{"compound": "cubic TaTi₃C₄", "space_group": "Pm-3m, #221", "method": "DFT-PBEsol", "density of states within about 0.2 eV of the Fermi level [states/eV per atom]": 0.220, "shear modulus (Hill average) [GPa]": 205.5, "Young's modulus (Hill average) [GPa]": 498.6, "elastic constant C11 [GPa]": 599.3, "elastic constant C12 [GPa]": 134.8, "elastic constant C44 [GPa]": 189.4}
{"compound": "orthorhombic LuGeSi", "space_group": "Cmcm, #63", "system": "constrained to the YGeSi lattice", "method": "PBEsol+SOC", "density of states within about 0.2 eV of the Fermi level [states/eV per atom]": 0.407}